- conversion of adsorbed CH₃CH₂I to adsorbed CH₂CH₂I plus adsorbed hydrogen on Ru(0001) covered beforehand by 2.9 TMM per nm², 1.02 nm² cell, tmm: trimethylenemethane: harmonic transition-state theory on rev-vdW-DF2 (remark: this method missed its lab check on clean surfaces' barriers; an adsorbed state may be short-lived; further bonds break past the saddle) 300 °C reverse rate constant per site at unit coverages, log10(k/s⁻¹) 10.2
- O₂* → 2 O* on O-precovered Rh(211) (7.5 O/nm²), simulation cell of 1.07 nm² in the surface plane: harmonic transition-state theory on r²SCAN+rVV10//rev-vdW-DF2 (remark: the same calculation in rev-vdW-DF2 missed its lab check on clean surfaces' barriers; the layer rearranges into a higher form than its reference, and a lower one may exist; no saddle, as the path falls straight to the products; the slab's lower magnetic state isn't used) 300 °C reverse rate constant per site at unit coverages, log10(k/s⁻¹) -0.3
- dissociation of adsorbed H₂O₂ into 2 adsorbed OH on Mo(110) at a Cl precoverage of 8.9 nm⁻², simulation cell of 1.12 nm² in the surface plane: harmonic transition-state theory on RPBE//rev-vdW-DF2 (remark: the layer rearranges into a higher form than its reference, and a lower one may exist; the barrier may be too high, as the path starts above the reactants' lowest state; the saddle is mainly another motion than the bond's breaking) 300 °C reverse rate constant per site at unit coverages, log10(k/s⁻¹) -27.9
- the reaction Cu(cyclo[CH2CH2CHCHCH2CHCHCH])(hfac)* → Cu(hfac)* + cyclo[CH2CH2CHCHCH2CHCHCH]* on Al/Cu-terminated θ-CuAl2(101), hfac: hexafluoroacetylacetonate: harmonic transition-state theory on r²SCAN+rVV10//rev-vdW-DF2 (remark: the same calculation in rev-vdW-DF2 missed its lab check on barriers) 300 °C reverse rate constant per site at unit coverages, log10(k/s⁻¹) 5.1